First-principles data

- amorphous SiO$_{2}$ with 4.1 OH/nm², band of the wag of CH2 bonded to C and N (2 modes per cell) at the reacting site after the step O-H* + SiMe3(NC4H8) → O-SiMe2(NC4H8)* + CH4, cell covering 1.5 square nanometres: r2SCAN+rVV10 (remark: such values missed their lab check in r2SCAN+rVV10; one small patch, and a learned potential made the glass; the product may have lower forms) harmonic wavenumber (intensity-weighted mean) 1356 cm-1